{"compound": "amorphous HfO₂ film surface with an areal OH density of 6.7/nm²", "system": "reaction OH* + Hhfac → hfac* + H2O (Hhfac = hexafluoroacetylacetone (enol)), at a gas pressure of 10 Pa, in a 1.19 nm² simulation cell", "method": "transition-state theory on r2SCAN+rVV10", "remark": "this method missed its lab check on sticking probabilities; one patch of a glass that a learned potential made; other bonds change too", "log10 of the net rate per site in s⁻¹, ignoring competing reactions (350 °C)": 4.0, "log10 of the net rate per site in s⁻¹, ignoring competing reactions (450 °C)": 3.8}